Within PBEsol on HSE06 geometries, a vacancy of O next to a vacancy of Zn in wurtzite ZnO (P63mc) (charge +2, spin 1, about Cs symmetry, nucleus: Zn with 4 O at 1.93 to 2.00 Å, 2.0 Å from the atom with the most spin, mean of 2 alike) is found to have an eQV_zz/h (⁶⁷Zn) of 10.1 MHz and a net unpaired spin inside the atomic Voronoi polyhedron of 0.016 electrons.
An oxygen–gallium divacancy in InGaZnO4 (P2/m, #10) (Ga and Zn ordered in rows, charge 0, spin 1/2, on the O site with 2 Ga and 2 Zn at a mean 1.99 Å, about C1 symmetry, nucleus: Zn with 4 O at 1.91 to 2.00 Å, 2.34 Å from the atom with the most spin) was studied in DD-PBE0 on HSE06 geometries, where its eQV_zz/h (⁶⁷Zn) equals -14.4 MHz and its net unpaired spin inside the atomic Voronoi polyhedron equals 0.014 electrons.